RPBE//rev-vdW-DF2 predicts that SiCl2N(CH3)2_ads → SiClN(CH3)2_ads + Cl_ads on silicon-terminated NbSi2(10-12) has an Ea from the adsorbed reactant of 0.63 eV.
r2SCAN+rVV10//rev-vdW-DF2 predicts that CH3CH(CH3)C(CH3)CH3_ads → CH3C(CH3)C(CH3)CH3_ads + H_ads on aluminum-terminated RuAl(100) (remark: the same calculation in rev-vdW-DF2 missed its lab check) has an Ea from the adsorbed reactant of 1.10 eV.
r2SCAN+rVV10//rev-vdW-DF2 predicts that breakdown of Ti(CH3)Cl already adsorbed on N/Ti-terminated TiN(100) into TiCl* and CH3* (remark: the same calculation in rev-vdW-DF2 missed its lab check) has an Ea from the adsorbed reactant of 1.65 eV.
rev-vdW-DF2 predicts that the dissociation of adsorbed CCCH(O)O into adsorbed CCCHO and O on Mo(321) (remark: this method missed its lab check) has an Ea from the adsorbed reactant of 0.08 eV.
rev-vdW-DF2 gives the reaction CHOH* → COH* + H* on Al/Sc-terminated Al3Sc(111) (remark: this method missed its lab check) an Ea from the adsorbed reactant of 1.34 eV.
rev-vdW-DF2 gives cyclo[CH(SiI2)CHCHCHCH]* -> (Cp)* + SiI2* on Si-terminated Mo3Si(110) (remark: this method missed its lab check; the barrier may be too low, as DFT didn't follow the whole path; the barrier may be far too high, as the path may not begin at the reactant's lowest pose) an Ea from the adsorbed reactant of 1.02 eV.
optB88-vdW//rev-vdW-DF2 gives the reaction Al(CH3)3* → Al(CH3)2* + CH3* on Al-terminated θ-CuAl2(001) precovered with 4.1 CH3 per nm² (1.46 nm² cell) (remark: the same calculation in rev-vdW-DF2 missed its lab check on clean surfaces' barriers; the surface itself rearranges; the saddle has no imaginary mode on a rigid slab) an Ea from the adsorbed reactant of 0.43 eV.
rev-vdW-DF2 gives AlH3Br_ads → AlH2Br_ads + H_ads on aluminum-terminated Al3Ti(110) (remark: this method missed its lab check) an Ea from the adsorbed reactant of 0.10 eV.
rev-vdW-DF2 gives the dissociation of adsorbed CF3C(O)CCOH into adsorbed CF3C(O)CCO and H on Ir(211) (remark: this method missed its lab check) an Ea from the adsorbed reactant of 0.78 eV and a transition-state energy relative to the gas-phase reactant of -3.58 eV.
r2SCAN+rVV10//rev-vdW-DF2 predicts that chlorine loss from adsorbed SiClOH (SiClOH* → SiOH* + Cl*) on the Mo/Si-terminated (110) slab of tetragonal MoSi2 (remark: the same calculation in rev-vdW-DF2 missed its lab check; the top lies below the separated reactants or products) has an Ea from the adsorbed reactant of -0.08 eV.
r2SCAN+rVV10//rev-vdW-DF2 predicts that detachment of CH2CHCHCH from surface-bound Ru(CH2CHCHCH), with both CH2CHCHCH and Ru staying adsorbed, on Ru(10-15) (remark: the same calculation in rev-vdW-DF2 missed its lab check) has an Ea from the adsorbed reactant of 0.53 eV.
RPBE//rev-vdW-DF2 gives the dissociation of adsorbed CHCHCCHC into adsorbed CCHCCHC and H on Ni(111) an Ea from the adsorbed reactant of 0.84 eV.
optB88-vdW//rev-vdW-DF2 gives the reaction Rh(acac)(CO)2* → Rh(CO)2* + acac* on Rh(111) precovered with 1.3 acac per nm² (1.57 nm² cell, acac: acetylacetonate) (remark: the same calculation in rev-vdW-DF2 missed its lab check on clean surfaces' barriers) an Ea from the adsorbed reactant of 1.18 eV, a transition-state energy relative to the gas-phase reactant of -2.12 eV and a ΔΔE_TS (covered − clean, each vs. gas phase) of 0.17 eV.
RPBE//rev-vdW-DF2 predicts that the reaction CH3C(C)(CH2)NH2* → CH3C(C)NH2* + CH2* on Co(0001) has an Ea from the adsorbed reactant of 0.51 eV.
rev-vdW-DF2 gives the reaction Mo(NH3)Cl4* → Mo(NH3)Cl3* + Cl* on Mo/N-terminated β-Mo2N(001) (remark: this method missed its lab check) an Ea from the adsorbed reactant of 0.43 eV.
RPBE//rev-vdW-DF2 gives the reaction SiClI2* → SiClI* + I* on Co/Si-terminated CoSi(100) an Ea from the adsorbed reactant of 0.20 eV.
RPBE//rev-vdW-DF2 predicts that CH3CH(CH2)CH3 ligand loss from Al(CH3CH(CH2)CH3)I2* to give AlI2* and CH3CH(CH2)CH3* on aluminum-terminated γ-TiAl(110) (remark: only an estimate, as no saddle converged) has an Ea from the adsorbed reactant of 0.34 eV and a transition-state energy relative to the gas-phase reactant of -0.50 eV.
optB88-vdW//rev-vdW-DF2 predicts that the reaction Rh(CH3C(O)CHC(CH2)O)(acac)* → Rh(acac)* + CH3C(O)CHC(CH2)O* on Si-terminated MnP-type RhSi(011) (axes b < a < c) (acac: acetylacetonate) (remark: the same calculation in rev-vdW-DF2 missed its lab check; the surface itself rearranges; the saddle is mainly another motion than the bond's breaking) has an Ea from the adsorbed reactant of 0.14 eV.
RPBE//rev-vdW-DF2 predicts that breakdown of Ni(CH2CHCH2)(CH2CHCH) already adsorbed on Al/Ni-terminated NiAl(110) into Ni(CH2CHCH2)* and CH2CHCH* (remark: the saddle has no imaginary mode on a rigid slab) has an Ea from the adsorbed reactant of 0.69 eV.
RPBE//rev-vdW-DF2 predicts that the reaction SiFI* → SiI* + F* on Ru/Si-terminated CsCl-type RuSi(110) has an Ea from the adsorbed reactant of 0.70 eV.
r2SCAN+rVV10//rev-vdW-DF2 gives the reaction dmap* → CH3N(CH3)CH2C(CH3)O* + H* on Ni-terminated δ-Ni2Si(100) (axes b < a < c) (dmap: 1-dimethylamino-2-propoxide) (remark: the same calculation in rev-vdW-DF2 missed its lab check) an Ea from the adsorbed reactant of 1.14 eV.
r2SCAN+rVV10//rev-vdW-DF2 predicts that the reaction COOH* → CO* + OH* on Si-terminated C54-TiSi2(111) (remark: the same calculation in rev-vdW-DF2 missed its lab check) has an Ea from the adsorbed reactant of 0.76 eV.
RPBE//rev-vdW-DF2 gives the reaction Al(N(CH3)2)(EtCp)* → Al(EtCp)* + N(CH3)2* on Al/Co-terminated CoAl(110) an Ea from the adsorbed reactant of 0.63 eV.
rev-vdW-DF2 gives the reaction Pt(CH3)(Cp)* → Pt(CH3)* + (Cp)* on Si-terminated PtSi(011) (axes b < a < c) (remark: this method missed its lab check; the surface itself rearranges) an Ea from the adsorbed reactant of 0.46 eV.
rev-vdW-DF2 predicts that the reaction Ir(acac)* → Ir* + acac* on Si-terminated IrSi(011) (axes b < a < c) (acac: acetylacetonate) (remark: this method missed its lab check; the barrier may be too low, as DFT didn't follow the whole path) has an Ea from the adsorbed reactant of 0.82 eV.
r2SCAN+rVV10//rev-vdW-DF2 gives the reaction Mo(N(CH3)2)* → Mo(CH3NCH2)* + H* on Si-terminated Mo5Si3(110) (remark: the same calculation in rev-vdW-DF2 missed its lab check; the barrier may be too low, as DFT didn't follow the whole path) an Ea from the adsorbed reactant of 0.89 eV.
r2SCAN+rVV10//rev-vdW-DF2 gives the surface reaction AlH(N(CH3)2)(ads) → AlH(ads) + N(CH3)2(ads) on Al3Ta(110) with Al termination (remark: the same calculation in rev-vdW-DF2 missed its lab check) an Ea from the adsorbed reactant of 1.07 eV.
optB88-vdW//rev-vdW-DF2 gives Ta((CH3)3CNH2)(NH)(ad) → Ta(NH)(ad) + (CH3)3CNH2(ad) (ε-TaN(10-11) slab, N termination) (remark: the same calculation in rev-vdW-DF2 missed its lab check; the barrier may be far too high, as the path may not begin at the reactant's lowest pose) an Ea from the adsorbed reactant of 1.43 eV.
rev-vdW-DF2 gives the reaction TaCl5* → TaCl4* + Cl* on Si-terminated TaSi2(10-12) (remark: this method missed its lab check) an Ea from the adsorbed reactant of 0.28 eV and a transition-state energy relative to the gas-phase reactant of -1.53 eV.
optB88-vdW//rev-vdW-DF2 gives the fragmentation of surface-bound SiH3SiHSiH3 into SiH3SiH and SiH3 adsorbates on ZrSi2(021) (Si as the terminating layer, unit cell edges c < a < b) (remark: the same calculation in rev-vdW-DF2 missed its lab check; an earlier saddle may be higher) an Ea from the adsorbed reactant of 0.54 eV.